DFT results

a-SiO<sub>2</sub> with 4.1 surface OH sites per nm², etch step (*O)2SiF2 + HCOOH(g) → (*O)SiF2(OCHO) + *OH (HCOOH breaking the Si-O back bond; once the site has reacted with 1 HF), at the Si that starts bonded to F at 1.57, F at 1.58, O at 1.60 and O at 1.61 Å, whose 1.61 Å bond breaks, 1.45 nm² cell | r2SCAN+rVV10 (remark: one patch of a glass that a learned potential made; one site of one small amorphous model; the surface is metastable, as it has a lower form) | length of the new Si-O bond in the product 1.64 Å | length of the new O-H bond in the product 0.98 Å
amorphous HfO<sub>2</sub> film surface with an areal OH density of 6.7/nm², reaction O-H* + SiMe3(NMe2) → O-SiMe3* + HNMe2 (SiMe3(NMe2) = (dimethylamino)trimethylsilane), 1.19 nm² cell | r2SCAN+rVV10 (remark: one patch of a glass that a learned potential made; other bonds change too) | length of the new Si-O bond in the product 1.64 Å
OH/H-terminated Si(100)-(2×1) (one of each per dimer, all OH on the same side of the dimer row), reaction O-H* + SiMe3(NMe2) → O-SiMe3* + HNMe2 (SiMe3(NMe2) = (dimethylamino)trimethylsilane), 1.18 nm² cell | r2SCAN+rVV10 | length of the new Si-O bond in the product 1.66 Å
clean amorphous Al<sub>2</sub>O<sub>3</sub>, reaction SiMe3(NMe2) → SiC4H12N* + CH3* (SiMe3(NMe2) = (dimethylamino)trimethylsilane), 1.11 nm² cell | r2SCAN+rVV10 (remark: one patch of a glass that a learned potential made) | length of the new Si-O bond in the product 1.66 Å
OH-covered a-InGaZnO<sub>4</sub> with 6.9 OH nm⁻², reaction O-H* + O-Si(SiCl3)Cl2* → (O)2Si(SiCl3)Cl* + HCl (later ligand exchange; following O-H* + Si2Cl6 → O-Si(SiCl3)Cl2* + HCl; the grafted Si is bonded to one O of the surface; SiCl3 = trichlorosilyl), 1.16 nm² cell | r2SCAN+rVV10 (remark: may be largely strain; one patch of a glass that a learned potential made) | length of the new Si-O bond in the product 1.60 Å
H-terminated Si<sub>0.5</sub>Ge<sub>0.5</sub>(100)-(2×1) surface with one H per dimer atom, etch step (*Ge)2(*GeH)SiH + H2O(g) → (*Ge)2SiH(OH) + *GeH2 (H2O breaking the Si-Ge dimer bond), at a site where one Si atom starts bonded to H at 1.49, Ge at 2.38, Ge at 2.39, Ge at 2.44 Å, 1.22 nm² cell | r2SCAN+rVV10 (remark: one random arrangement of the alloy) | length of the new Si-O bond in the product 1.65 Å | length of the new Ge-H bond in the product 1.53 Å
β-Si<sub>3</sub>N<sub>4</sub>(0001) with 6.0 × 10^14 cm⁻² NH<sub>2</sub> and 6.0 × 10^14 cm⁻² NH, etch step (*N)2SiF2 + H2O(g) → (*N)SiF2(OH) + *NH (H2O breaking the Si-N back bond; once the site has reacted with 1 HF; the site also has a dative bond to *NH2), 1.50 nm² cell | r2SCAN+rVV10 | length of the new Si-O bond in the product 1.66 Å | length of the new N-H bond in the product 1.02 Å